DFT results

* VAl (Cmmm): r²SCAN DOS within ~0.4 eV of EF 0.647 states/eV per atom
* Zr2Ti3WC6 (P4/mmm): r2SCAN+SOC DOS within ~0.4 eV of EF 0.281 states/eV per atom
* ScNi2In (Immm): AM05 DOS within ~0.4 eV of EF 0.675 states/eV per atom
* orthorhombic Br4FeNa2 (Cmmm): PBEsol+SOC DOS within ~0.4 eV of EF 0.470 states/eV per atom, largest atomic spin magnetic moment 3.488 μ_B, maximum magnitude of the site-projected orbital moment 0.145 μ_B
* orthorhombic AlGaGe2Sr2Zn4 (Amm2): r²SCAN DOS within ~0.4 eV of EF 0.223 states/eV per atom, maximum zone-centre phonon frequency ω_max of the modelled cell 319.9 1/cm, ΔH_mix relative to SrZn2GaGe (I4mm) and SrZn2AlGe (I4mm) 1.648 meV per atom
* orthorhombic Ir2O8TaV (Immm): AM05 DOS within ~0.4 eV of EF 0.415 states/eV per atom, electron spin polarization in an energy window around EF 30.09 %, largest atomic spin magnetic moment 1.032 μ_B
* trigonal N6Nb3Ta2Ti (P3m1): GGA-PBEsol DOS within ~0.4 eV of EF 0.305 states/eV per atom, G_VRH 218.3 GPa, aggregate Young's modulus Y (VRH) 537.7 GPa, elastic stiffness c11 602.6 GPa, elastic stiffness c12 215.8 GPa, elastic stiffness c13 139.3 GPa
* tetragonal Bi3S3Se2 (I4/mmm): r2SCAN+D3(BJ) (remark: doubtful: this method may have relaxed the cell to another structure than the given one) DOS within ~0.4 eV of EF 0.276 states/eV per atom